{"compound": "(001) NaNi2As2 surface", "space_group": "C2/m", "system": "without spin polarization", "method": "r²SCAN", "surface energy [J/m²]": 0.44}